When a Zn atom (bonded to 4 O; 3.88 Å from the defect) at an O vacancy with one H 3.0 Å away (charge -1; as H on metal; the missing O was bonded to 1 In, 1 Ga and 1 Zn; the metals nearest to the vacant site are Zn at 1.6 Å, In at 2.0 Å, Ga at 2.5 Å, Zn at 3.1 Å and Zn at 3.5 Å) in a-InGaZnO$_{4}$ cooled at a rate of 270 × 10¹² K/s is calculated with r²SCAN (remark: such values missed their lab check; a learned potential made the glass; it may ionize in a larger cell; metals trap two of the electrons, and in HSE06 such forms are almost never as stable as charge +1; includes a lasting rearrangement of the glass; the sign means little, as η is near 1), the quadrupole coupling C_Q of ⁶⁷Zn is 29.5 MHz and the field-gradient asymmetry η is 0.94. When interstitial W in tetragonal BaTiO3 (space group P4mm) is calculated with r²SCAN (remark: the perfect host is probably unstable at 0 K; the guest may have taken a host atom's site; this charge state isn't settled), the distance from the W atom to its nearest neighbour, O (charge 0) is 2.02 Å.